Computed values

Within r2SCAN, monoclinic RhYSi in P21/c is found to have a calculated band gap of 0.00 eV.

hexagonal Ir3Rh3W2 in P-6m2 was studied in r2SCAN, where its volume equals 14.2 Å³/atom.

orthorhombic Al5Ir2Sr in Immm was studied in r2SCAN (remark: metallic, and in good metals electrons carry most of the heat), where its bulk over shear modulus equals 1.46, its longitudinal sound speed equals 4.34 km/s, its transverse sound speed equals 2.60 km/s, its mean sound speed equals 2.87 km/s, its Debye temperature equals 320 K and its minimum lattice thermal conductivity equals 0.74 W/(m K).

The 193Ir Mössbauer spectrum of cubic IrMoVSi in F-43m was studied in r2SCAN, where its isomer shift against Ir metal (Ir) equals 0.12 mm/s and its quadrupole splitting (Ir) equals 0.00 mm/s.

Within r²SCAN+U, monoclinic Ni5P6O22 in P21/c is found to have an elastic constant (C46) of -6.8 GPa.

Within r²SCAN+rVV10, monoclinic C4H6N3NaO6 in P21/c is found to have a distance to the next valence band of 0.00 eV.

The 119Sn Mössbauer spectrum of orthorhombic SnTe (stannous telluride) in Cmcm was studied in r²SCAN+rVV10, where its isomer shift against CaSnO3 or SnO2 (Sn) equals 3.38 mm/s, its quadrupole splitting (Sn) equals 0.80 mm/s, its field gradient Vzz (Sn) equals -9.68 ×10²¹ V/m² and its field gradient's asymmetry (Sn) equals 0.04.

Within r2SCAN, cubic CoCr2Ge in F-43m is found to have a site moments (Co) of 1.12 μB.

BaCu2ZrSe4 in I222 was studied in r²SCAN+rVV10, where its hole mass (along c) equals 0.41 m_e, its hole mass (along b) equals 0.46 m_e and its hole mass (along a) equals 1.6 m_e.

triclinic Zr3Y4O12 in P-1 was studied in r2SCAN, where its mean Bader charge (Y) equals 2.24 e, its mean Bader charge (Zr) equals 2.66 e and its mean Bader charge (O) equals -1.41 e.

Within r2SCAN, SrMg2MnSe4 in Cmcm is found to have an electrons per atom (filled shells, Mn 3d) of 5.4, a band centre from the valence band top (filled shells, Mn 3d) of -2.63 eV, an electrons per atom (filled shells, Se 4p) of 5.3 and a band centre from the valence band top (filled shells, Se 4p) of -2.25 eV.

rhombohedral NiCs4As2 in R-3m was studied in r²SCAN+rVV10, where its electron mass (in the ab plane) equals 4.2 m_e and its electron mass (along c) equals 1.8 m_e.

Within r²SCAN+U, monoclinic PtCuLa2O6 in C2/m is found to have an energy of formation of -2.34 eV/atom.

orthorhombic AuZr4C2 in Cmcm was studied in r2SCAN, where its resistivity times mean free path along worst axis equals 42.4 ×10⁻¹⁶ Ω m².

Within r2SCAN, monoclinic ZnAu2Ca8 in Cm is found to have a mean Bader basin volume (Ca) of 21.2 Å³, a mean Bader basin volume (Au) of 62.5 Å³ and a mean Bader basin volume (Zn) of 63.0 Å³.

Within r2SCAN, BaSr2CdO4 in Cmcm is found to have an electron density of states mass of 0.45 m_e, an effective density of conduction states at 300 K of 7.5e+18 per cm³, a distance to the next conduction band of 0.68 eV, a hole mass of 7.8 m_e, a hole density of states mass of 12 m_e and an effective density of valence states at 300 K of 1.1e+21 per cm³.